We ran r2SCAN+rVV10 on Pb3SnSeTe3 (R3m, rhombohedral) and found that its theoretical band gap E_g is 0.6 eV.

When Bi2CaSrO6 (R3, rhombohedral) (biaxial ε_∥ = -1.5%, (10-10) plane) is calculated with PBEsol, the theoretical band gap E_g is 2.0 eV.

When GaAl3Cr (R-3m, rhombohedral) is calculated with SCAN, the theoretical band gap E_g is 0.0 eV.

We ran HISS on HgPbTe2 (Pmn21, orthorhombic) (at p = 1 GPa) and found that its theoretical band gap E_g is 0.7 eV.

When Pt2NbCd (P4/mmm, tetragonal) is calculated with M06-SX, the theoretical band gap E_g is 0.0 eV.

When Zn4HgTe5 (R3m, rhombohedral) (uniaxial strain ε = -1.5% along [1-100]) is calculated with r2SCAN+D4, the theoretical band gap E_g is 0.9 eV.

We ran HSE12s on Ca4LaYN4 (P2/m) and found that its theoretical band gap E_g is 0.0 eV.

When AuK5As2 (R-3m, rhombohedral) (lattice parameters set to K5AuP2 values) is calculated with HSE06, the theoretical band gap E_g is 1.6 eV.

We ran BEEF-vdW on Al3GaSb3As (Pmm2, orthorhombic) (biaxial ε_∥ = +1.5%, (100) plane) and found that its theoretical band gap E_g is 0.3 eV.

When InCuGeS4 (I-4, tetragonal) (biaxial ε_∥ = +1%, (100) plane) is calculated with DD-RSH-CAM, the theoretical band gap E_g is 2.9 eV.

When RhAuO2 (R-3m, rhombohedral) is calculated with r2SCAN (remark: doubtful: two programs disagree under PBEsol), the theoretical band gap E_g is 0.7 eV.

We ran optB86b-vdW on Bi2SrS6 (P-31m, trigonal) and found that its theoretical band gap E_g is 0.0 eV.